At the PBEsol on HSE06 geometries level, Ni on Al's site in wurtzite AlN in P63mc (charge -2, spin 1/2, about Cs symmetry, nucleus: N with 4 Al at 1.88 to 1.90 Å, 3.18 Å from the atom with the most spin) shows an a_iso(¹⁴N) of 3.07 MHz, a dipolar hyperfine coupling T of ¹⁴N (A∥ = A_iso + 2T) of 0.58 MHz, an e²Qq/h (¹⁴N) of -0.07 MHz and a ∫(ρ↑ − ρ↓) dV over the atom's Voronoi cell of 0.011 electrons.
According to PBEsol on HSE06 geometries, a Rh interstitial defect in beta-silicon nitride (charge +2, spin 1/2, about Ci symmetry, nucleus: N with 3 Si at 1.78 to 1.80 Å and 1 Rh at 2.29 Å, 2.29 Å from the atom with the most spin, mean of 2 alike, the higher in isotropic coupling's size of 2 such) has an a_iso(¹⁴N) of 4.18 MHz, a dipolar hyperfine coupling T of ¹⁴N (A∥ = A_iso + 2T) of 0.79 MHz, an e²Qq/h (¹⁴N) of 0.73 MHz and a ∫(ρ↑ − ρ↓) dV over the atom's Voronoi cell of 0.010 electrons.
According to HSE06, N on O's site next to a vacancy of O in ZrSiO4 in I41/amd (charge 0, spin 1/2, about Cs symmetry, nucleus: N with 1 Si at 1.64 Å and 2 Zr at 2.11 to 2.12 Å, part of the defect, 1.64 Å from the atom with the most spin) (remark: this charge is never the stable one) has an a_iso(¹⁴N) of 14.8 MHz, a dipolar hyperfine coupling T of ¹⁴N (A∥ = A_iso + 2T) of 6.26 MHz, an e²Qq/h (¹⁴N) of 1.12 MHz, an EFG asymmetry parameter η of 0.25, a ∫(ρ↑ − ρ↓) dV over the atom's Voronoi cell of 0.108 electrons and a l = 0 projected spin population in the atom's PAW sphere of 0.006 electrons.
At the PBEsol on HSE06 geometries level, a defect pair of a Li substitutional on Ga and a B substitutional on Ga in gallium nitride (charge -1, spin 1/2, about C1 symmetry, nucleus: N with 1 B at 1.65 Å and 3 Ga at 2.00 to 2.01 Å, 2.51 Å from the atom with the most spin) shows an a_iso(¹⁴N) of 13.0 MHz, a dipolar hyperfine coupling T of ¹⁴N (A∥ = A_iso + 2T) of 4.42 MHz, an e²Qq/h (¹⁴N) of 0.86 MHz and a ∫(ρ↑ − ρ↓) dV over the atom's Voronoi cell of 0.086 electrons.
According to r2SCAN on HSE06 geometries, a defect pair of a B vacancy and a Si substitutional on B in c-boron nitride (charge +1, spin 3/2, about Cs symmetry, nucleus: N with 3 B at 1.52 to 1.53 Å, 2.85 Å from the atom with the most spin, mean of 2 alike) (remark: in a test radical the isotropic part was over 25% off the all-electron value) has an a_iso(¹⁴N) of 20.9 MHz and a dipolar hyperfine coupling T of ¹⁴N (A∥ = A_iso + 2T) of 11.8 MHz.
According to PBEsol on HSE06 geometries, a defect pair of a P substitutional on Si and an Al substitutional on Si in disilicon dinitride oxide in Cmc2₁, orthorhombic (charge -1, spin 1/2, about C1 symmetry, nucleus: N with 2 Si at 1.69 to 1.70 Å and 1 P at 1.89 Å, 1.89 Å from the atom with the most spin) (remark: this charge is never the stable one) has an a_iso(¹⁴N) of 89.3 MHz, a dipolar hyperfine coupling T of ¹⁴N (A∥ = A_iso + 2T) of 9.43 MHz, an e²Qq/h (¹⁴N) of -2.27 MHz and a ∫(ρ↑ − ρ↓) dV over the atom's Voronoi cell of 0.215 electrons.
According to PBEsol on HSE06 geometries, a defect pair of a N substitutional on O and a Cu substitutional on Zn in zinc oxide (charge -1, spin 1/2, about C3v symmetry, nucleus: N with 1 Cu at 1.87 Å and 3 Zn at 1.92 Å, part of the defect, 1.87 Å from the atom with the most spin) has an a_iso(¹⁴N) of 16.6 MHz, a dipolar hyperfine coupling T of ¹⁴N (A∥ = A_iso + 2T) of 11.7 MHz, an e²Qq/h (¹⁴N) of 1.74 MHz and a ∫(ρ↑ − ρ↓) dV over the atom's Voronoi cell of 0.259 electrons.